Computed values

C2SiW (P3m1, no. 156), (11-20) surface, 9.3 Å thick film | PET-OMat-S (machine-learned potential) | E_surf: 1.84 J/m2
LaYO3 (P21/m), (010) surface, 5.7 Å film | LDA (remark: doubtful: it includes the strain energy of another functional's geometry) | E_surf: 1.48 J/m2
In5P4As (Imm2), (100) surface, 4.2 Å film | PBE | E_surf: 0.44 J/m2
In3PSb2 (Imm2, no. 44), (010) surface, 20.1 Å thick film | PBEsol | E_surf: 0.45 J/m2
N5Ti2Zr3 (C2/m, no. 12), (100) surface, 14.2 Å thick film | SevenNet-0 (machine-learned potential) | E_surf: 1.61 J/m2
Al2NP (R3m, no. 160), (11-20) surface, 6.9 Å thick film | rSCAN (remark: doubtful: it includes the strain energy of another functional's geometry) | E_surf: 0.56 J/m2
ReTe2 (rhenium ditelluride) (Pa-3, no. 205), (110) surface, 4.6 Å thick film | PBEsol | E_surf: 0.81 J/m2
Al8KLa (C2/m, no. 12), (010) surface, 6.6 Å thick film | PET-OMat-S (machine-learned potential) | E_surf: 0.76 J/m2